Task: estimate the PBEsol + Landauer transport result for Sc at the (11$\bar{2}$1)[1$\bar{1}$00] symmetric tilt grain boundary in hcp Ru (substitutional at Ru site, 1.19 solute atoms/nm²) (remark: the same calculation in r2SCAN missed its lab check on pure metals' clean boundaries; may not be converged).
Answer: increase in resistance-area product over the clean boundary 0.103 fΩ m², specific resistance 0.500 fΩ m², ⟨R⟩, average electron reflection probability 43.8 % and Landauer conductance divided by cross-sectional area 0.8762 ×10¹⁵ S/m²

Task: estimate the PBEsol + Landauer transport result for Cl at the Σ5(001) twist GB in fcc Cu (substitutional at Cu site, 1.56 solute atoms/nm²) (remark: the same calculation in r2SCAN missed its lab check on pure metals' clean boundaries; may not be converged).
Answer: increase in resistance-area product over the clean boundary 0.162 fΩ m², specific resistance 0.322 fΩ m², ⟨R⟩, average electron reflection probability 26.3 % and Landauer conductance divided by cross-sectional area 0.8180 ×10¹⁵ S/m²

Task: estimate the r2SCAN + Landauer transport result for N at the Σ3 CSL twist boundary on the (110) plane of bcc Mo (interstitial segregant, 1.19 atoms/nm² of boundary) (remark: this method missed its lab check on pure metals' clean boundaries; may not be converged).
Answer: increase in resistance-area product over the clean boundary 0.065 fΩ m², specific resistance 0.825 fΩ m², ⟨R⟩, average electron reflection probability 48.8 % and Landauer conductance divided by cross-sectional area 0.5919 ×10¹⁵ S/m²